c-Si (Fd-3m) containing 1.5×10²¹ Te atoms per cm³ on lattice sites (3.12 at.%), periodically repeated neutral dopants, lattice constants fixed at the undoped r2SCAN values, no SOC
functional: HSE06 on r2SCAN geometries
remark: this method missed its lab check
Fermi level above the valence band edge: 1.478 eV

reaction intermediate of Pt(CH3)2(CO)2(g) + SiH4(g) → Pt(SiH3)(CH3)(CO)2(g) + CH4(g), singlet state, reacting bonds present: old Pt–C and new Pt–Si only
functional: r2SCAN-D4//ωB97X-D3(BJ)
remark: not checked against measurements
enthalpy at 298 K relative to the separated reactants: 27.0 kJ/mol